- CuBC4N4 [P-43m], -4.5% uniaxial strain along [001], other dimensions held: evGW0@PBEsol theoretical smallest direct gap 5.909 eV